First-principles data

cubic perovskite cesium strontium chloride, (210) slab
functional: r²SCAN+rVV10
remark: perhaps lowered by a distortion
surface formation energy: 0.33 J/m^2

Y2Fe5Ni3B2 in P6mm, (0001) slab
functional: DFT-r2SCAN
surface formation energy: 2.13 J/m^2

cubic caesium perchlorate in F-43m, (210) slab
functional: DFT-r2SCAN
surface formation energy: 0.12 J/m^2

Ti3CuO in Cmcm, (130) slab
functional: DFT-r2SCAN
surface formation energy: 1.86 J/m^2

ordered GaSn0.5Ge0.5Se3 in Fdd2, (130) slab
functional: r²SCAN+rVV10
surface formation energy: 0.44 J/m^2

ZnAl2Se2S2 in Imma, (121) slab
functional: DFT-r2SCAN
surface formation energy: 0.54 J/m^2

Ho2Fe3Al in R-3m, (10-17) surface
functional: DFT-r2SCAN
surface formation energy: 1.63 J/m^2

TiV5 in C2/m, (201) slab
functional: DFT-r2SCAN
surface formation energy: 2.34 J/m^2

TbAgGa2 in Pnma, (010) slab
functional: DFT-r2SCAN
surface formation energy: 1.20 J/m^2

calcium ferrite-type CaAl2O4, (001) slab
functional: DFT-r2SCAN
surface formation energy: 1.73 J/m^2

Sr3Rh4Pb13 in Pm-3n, (211) slab
functional: DFT-r2SCAN
surface formation energy: 0.69 J/m^2

CuMgInTe3 in I-42d, (106) slab
functional: r²SCAN+rVV10
surface formation energy: 0.51 J/m^2

Bi13O20 in I23, (111) slab
functional: DFT-r2SCAN
surface formation energy: 0.53 J/m^2

C16H12N2ClF in P-1, (112) surface
functional: r²SCAN+rVV10
surface formation energy: 0.13 J/m^2

Co2CuGe2 in P3m1, (0001) slab
functional: DFT-r2SCAN
surface formation energy: 1.31 J/m^2

ordered Sr0.5Ca0.5CO3 in Pmc2_1, (102) slab
functional: r²SCAN+rVV10
remark: may be polar
surface formation energy: 0.83 J/m^2

Ni6Pt5 in P1, (1-12) slab
functional: DFT-r2SCAN
surface formation energy: 1.77 J/m^2

CoGaGe in Pnma, (101) slab, spin-restricted
functional: DFT-r2SCAN
surface formation energy: 0.92 J/m^2

TiRh8 in I4/mmm, (411) slab
functional: DFT-r2SCAN
surface formation energy: 2.39 J/m^2

Sc4Rh7Ge6 in Im-3m, (110) surface
functional: DFT-r2SCAN
surface formation energy: 1.84 J/m^2

La8Ge5Te in I-4, (123) slab
functional: DFT-r2SCAN
surface formation energy: 0.94 J/m^2

ScHf4NbSi4 in Pm, (210) slab
functional: DFT-r2SCAN
surface formation energy: 2.07 J/m^2

Cs2CoF5 in Cmmm, (110) slab
functional: DFT-r2SCAN
remark: may be polar
surface formation energy: 0.57 J/m^2

Li2TiTeO6 in Pnn2, (100) slab
functional: DFT-r2SCAN
surface formation energy: 1.03 J/m^2

BaAl2SiS6 in P1, (1-10) slab
functional: DFT-r2SCAN
surface formation energy: 0.60 J/m^2

digallium pentatelluride (Ga2Te5) in I4/m, (100) slab
functional: r²SCAN+rVV10
surface formation energy: 0.33 J/m^2

Mo3Mn3B8 in Pmm2, (015) surface
functional: DFT-r2SCAN
surface formation energy: 2.23 J/m^2

CuBeGaSe3 in Cm, (51-2) slab
functional: DFT-r2SCAN
surface formation energy: 0.46 J/m^2

SrCoRuO5 in C2/c, (11-2) slab
functional: DFT-r2SCAN
remark: perhaps lowered by a distortion
surface formation energy: 0.87 J/m^2

Ti3Mo3B4 in Amm2, (031) slab
functional: DFT-r2SCAN
surface formation energy: 3.27 J/m^2

tetrachlorodiphosphine (P2Cl4) in P2_1/c, (101) slab
functional: r²SCAN+rVV10
surface formation energy: 0.12 J/m^2

ordered CdGeAs0.5P1.5 in C2, (40-1) slab
functional: DFT-r2SCAN
surface formation energy: 0.73 J/m^2